- TiSi (space group Pnma), W migration by the interstitial mechanism, axes b < c < a: PBEsol on r²SCAN geometries (remark: not checked against measurements; a lower path may be missing) migration barrier (along [010]) 1.04 eV, migration barrier (in all three dimensions) 1.54 eV, solution energy at the highest saddle (against bulk W) 6.76 eV, migration barrier as a true interstitial, never resting on a host atom's site 0.33 eV
- HfN (hafnium mononitride) (space group Fm$\bar{3}$m, #225), migration of the Rh interstitial: DFT-r2SCAN (remark: not checked against measurements) migration barrier (in all three dimensions) 0.94 eV, solution energy at the highest saddle (against bulk Rh) 9.08 eV, energy of the true interstitial above the lowest form, where it takes a host atom's site 0.65 eV, migration barrier as a true interstitial, never resting on a host atom's site 0.29 eV
- Ti$_3$SiC$_2$ (titanium silicocarbide) (space group P6$_3$/mmc, #194), Ta diffusing by the vacancy mechanism, starting from Ta on Si's site and a vacancy of Si, whose lowest pair has Ta moved to Ti's site: optB86b-vdW on r²SCAN geometries (remark: not checked against measurements; activation energies built on it missed their lab check) migration barrier (within the (001) plane) 1.05 eV, top of the highest hop in which the guest moves (above the lowest guest-vacancy pair) 1.05 eV
- theta-aluminum oxide (space group C2/m, #12), migration of the S interstitial, path: the lowest for long-range travel along one line, charge -2: DFT-r2SCAN (remark: not checked against measurements) migration barrier 1.75 eV, migration volume (positive if pressure raises the barrier) 1.8 Å³, slope of the migration barrier with tensile biaxial strain in the (001) plane -204 meV/%, slope of the migration barrier with tensile strain under uniaxial stress along [100] -181 meV/%
- Ta$_4$N$_5$ (space group I4/m, #87), migration of the Re interstitial: DFT-r2SCAN (remark: not checked against measurements; a lower path may be missing) migration barrier (in all three dimensions) 4.55 eV, solution energy at the highest saddle (against bulk Re) 8.33 eV
- ScAl (space group Pm$\bar{3}$m, #221), Ru diffusing by the vacancy mechanism, starting from Ru on Sc's site and a vacancy of Sc, whose lowest pair has Ru moved to Al's site: PBEsol on r²SCAN geometries (remark: not checked against measurements; the whole cell distorts, so it may depend on the cell's size; an upper bound; activation energies built on it missed their lab check) migration barrier (in all three dimensions) 1.57 eV, top of the highest hop in which the guest moves (above the lowest guest-vacancy pair) 1.41 eV
- OsAl (space group Pm$\bar{3}$m, #221), Zn diffusing by the vacancy mechanism, on Os's site, paired with a vacancy of Os: DFT-r2SCAN (remark: not checked against measurements; an upper bound; activation energies built on it missed their lab check) migration barrier (in all three dimensions) 3.08 eV, top of the highest hop in which the guest moves (above the lowest guest-vacancy pair) 2.11 eV
- diamond (carbon), migration of the Pt interstitial, path: the lowest for long-range travel, charge 0: DFT-HSE06 migration barrier 4.76 eV
- Ni$_2$Al$_3$ (space group P$\bar{3}$m1, #164), Bi diffusing by the vacancy mechanism, on Al's site, paired with a vacancy of Al: RPBE on r²SCAN geometries (remark: not checked against measurements; an upper bound; activation energies built on it missed their lab check) migration barrier (within the (001) plane) 1.68 eV, upper bound on the migration barrier (in all three dimensions) 2.23 eV, top of the highest hop in which the guest moves (above the lowest guest-vacancy pair) 0.81 eV
- Ru2Al3 (space group I4/mmm), Cu migration by the vacancy mechanism, on Al's site, paired with a vacancy of Al: PBEsol on r²SCAN geometries (remark: not checked against measurements; an upper bound; activation energies built on it missed their lab check) migration barrier (within the (001) plane) 0.83 eV, upper bound on the migration barrier (in all three dimensions) 2.43 eV, top of the highest hop in which the guest moves (above the lowest guest-vacancy pair) 0.41 eV
- InP (indium(III) phosphide), migration of the Zr interstitial, path: the lowest for long-range travel, charge +4: DFT-PBEsol migration barrier 2.31 eV
- diffusion of the interstitial N in bulk MnP-type NiSi: RPBE (remark: not checked against measurements) migration barrier 0.73 eV
- RuAl (ruthenium aluminide) (space group Pm$\bar{3}$m, #221), Be diffusing by the vacancy mechanism, on Al's site, paired with a vacancy of Al: optB86b-vdW on r²SCAN geometries (remark: not checked against measurements; an upper bound; activation energies built on it missed their lab check) migration barrier (in all three dimensions) 2.90 eV, top of the highest hop in which the guest moves (above the lowest guest-vacancy pair) 2.40 eV
- GaSb (gallium antimonide), migration of the Cl interstitial, path: the lowest for long-range travel, charge -1: DFT-HSE06 (remark: not checked against measurements) migration barrier 1.03 eV
- CoSi$_2$ (cobalt disilicide) (space group Fm$\bar{3}$m, #225), migration of the Re interstitial: RPBE on r²SCAN geometries (remark: not checked against measurements) migration barrier (in all three dimensions) 2.79 eV, solution energy at the highest saddle (against bulk Re) 3.31 eV
- diffusion of the pair of substitutional S and a vacancy on Si sites in bulk NiSi2: DFT-r2SCAN (remark: this method missed its lab check) migration barrier 1.56 eV
- Zr (zirconium) (space group P6$_3$/mmc, #194), Hf diffusing by the vacancy mechanism, on Zr's site, paired with a vacancy of Zr: optB86b-vdW on r²SCAN geometries (remark: not checked against measurements) migration barrier (within the (001) plane) 0.75 eV, upper bound on the migration barrier (in all three dimensions) 0.86 eV, top of the highest hop in which the guest moves (above the lowest guest-vacancy pair) 0.75 eV, solute-vacancy binding energy (positive if they attract) 0.01 eV
- Cu (space group Fm-3m), Sc migration by the vacancy mechanism, on Cu's site, paired with a vacancy of Cu: PBEsol on r²SCAN geometries (remark: not checked against measurements) migration barrier (in all three dimensions) 0.75 eV, top of the highest hop in which the guest moves (above the lowest guest-vacancy pair) 0.23 eV, solute-vacancy binding energy (positive if they attract) 0.28 eV
- TiAlN$_2$ (space group I4$_1$/amd, #141), migration of the Be interstitial, an ordered alloy: optB86b-vdW on r²SCAN geometries (remark: not checked against measurements) migration barrier (along [001]) 1.41 eV, migration barrier (in all three dimensions) 1.68 eV, solution energy at the highest saddle (against bulk Be) 5.56 eV
- diffusion of the F interstitial or interstitialcy along the Σ5 (310)[001] symmetric tilt grain boundary in rock-salt TiN: RPBE (remark: not checked against measurements) migration barrier (along [001]) 1.98 eV
- ZrN (zirconium mononitride) (space group Fm$\bar{3}$m, #225), Cd diffusing by the vacancy mechanism, on Zr's site, paired with a vacancy of Zr: optB86b-vdW on r²SCAN geometries (remark: not checked against measurements; activation energies built on it missed their lab check) migration barrier (in all three dimensions) 4.03 eV, top of the highest hop in which the guest moves (above the lowest guest-vacancy pair) 1.14 eV
- diffusion of the interstitial N along the coincidence interface of tetragonal MoSi2(110) with Ta-terminated WC-type TaN(0001), matched at 4:9 surface cells, rotated by 0.1°, TaN strained by 2.8% and 2.5%: RPBE (remark: the same calculation in r2SCAN missed its lab check; an idealized interface) migration barrier (along [-111]) 2.17 eV, migration barrier (in the plane, perpendicular to [-111]) 2.37 eV, migration barrier in the easiest direction minus the bulk's 1.30 eV, migration barrier in the easiest direction minus the bulk's, plus the segregation energy -2.67 eV
- diffusion of the interstitial N along the coincidence interface of NiAl(110) with two sheets of graphene, matched at 9:20 surface cells, rotated by 30°, graphene strained by 0.8% and -1.2%: rev-vdW-DF2 (remark: the same calculation in r2SCAN missed its lab check; an idealized interface) migration barrier (along [001]) 1.30 eV, migration barrier (along [1-10]) 1.29 eV, migration barrier in the easiest direction minus the bulk's 0.83 eV, migration barrier in the easiest direction minus the bulk's, plus the segregation energy -0.71 eV
- zinc blende SiGe (space group F$\bar{4}$3m, #216), migration of the Mn interstitial, an ordered alloy, path: the lowest for long-range travel, charge 0: DFT-PBEsol (remark: an unconfirmed saddle; not checked against measurements) migration barrier 0.60 eV, migration volume (positive if pressure raises the barrier) 5.3 Å³, slope of the migration barrier with tensile biaxial strain in the (001) plane (minimum over orientations) -34 meV/%, slope of the migration barrier with tensile biaxial strain in the (001) plane (maximum over orientations) -31 meV/%, slope of the migration barrier with tensile strain under uniaxial stress along [110] (minimum over orientations) -21 meV/%, slope of the migration barrier with tensile strain under uniaxial stress along [110] (maximum over orientations) -12 meV/%
- Ni$_3$Si (trinickel silicide) (space group Pm$\bar{3}$m, #221), Re diffusing by the vacancy mechanism, on Ni's site, paired with a vacancy of Ni: DFT-r2SCAN (remark: not checked against measurements; activation energies built on it missed their lab check) migration barrier (in all three dimensions) 1.20 eV, top of the highest hop in which the guest moves (above the lowest guest-vacancy pair) 1.17 eV
- RhAl (rhodium aluminide) (space group Pm$\bar{3}$m, #221), Os diffusing by the vacancy mechanism, on Rh's site, paired with a vacancy of Rh: DFT-r2SCAN (remark: not checked against measurements; activation energies built on it missed their lab check) migration barrier (in all three dimensions) 4.81 eV, top of the highest hop in which the guest moves (above the lowest guest-vacancy pair) 4.81 eV
- TiTaN2 (space group I41/amd), Rh migration by the vacancy mechanism, an ordered alloy, on N's site, paired with a vacancy of N: optB86b-vdW on r²SCAN geometries (remark: not checked against measurements; activation energies built on it missed their lab check) migration barrier (in all three dimensions) 2.67 eV, top of the highest hop in which the guest moves (above the lowest guest-vacancy pair) 1.24 eV
- diffusion of the Ti vacancy in bulk C54 TiSi2: r²SCAN+rVV10 (remark: the same calculation in r2SCAN missed its lab check) migration barrier 3.91 eV
- Mo$_3$Si (trimolybdenum silicide) (space group Pm$\bar{3}$n, #223), Ru diffusing by the vacancy mechanism, on Mo's site, paired with a vacancy of Mo: RPBE on r²SCAN geometries (remark: not checked against measurements; an upper bound; activation energies built on it missed their lab check) migration barrier (along [010]) 2.77 eV, upper bound on the migration barrier (in all three dimensions) 2.80 eV, top of the highest hop in which the guest moves (above the lowest guest-vacancy pair) 2.19 eV
- diffusion of the interstitial N along the Σ5 (310)[001] symmetric tilt grain boundary in θ-CuAl2: RPBE (remark: not checked against measurements) migration barrier (along [001]) 1.13 eV, migration barrier (along [1-30]) 2.24 eV, migration barrier in the easiest direction minus the bulk's -0.37 eV, migration barrier in the easiest direction minus the bulk's, plus the segregation energy -0.51 eV
- Mo atom adsorbed on Mo/Si-terminated MoSi$_2$(110) (C11b phase), ideal cut: DFT-r2SCAN (remark: this method missed its lab check on pure metals' adatoms; its lowest form is Mo on Si's site plus Si adatom; uses lower magnetic states in which it wasn't relaxed; this ideal face wouldn't be stable in equilibrium) migration barrier (along [-110]) 1.87 eV, migration barrier counted from the lowest metastable state on its path (along [-110]) 0.29 eV, migration barrier (across [-110]) 1.74 eV, migration barrier counted from the lowest metastable state on its path (across [-110]) 0.16 eV
- IrSi (iridium monosilicide) (space group Pnma, #62), Pt diffusing by the vacancy mechanism, on Ir's site, paired with a vacancy of Ir, axes b < a < c: DFT-r2SCAN (remark: not checked against measurements; an upper bound; activation energies built on it missed their lab check) migration barrier (along [010]) 3.08 eV, upper bound on the migration barrier (in all three dimensions) 3.23 eV, top of the highest hop in which the guest moves (above the lowest guest-vacancy pair) 2.80 eV